Computed values

Within GGA-PBE, δ′-NbN (P6₃/mmc, No. 194) is found to have a density of states within about 0.4 eV of the Fermi level of 0.212 states/eV per atom.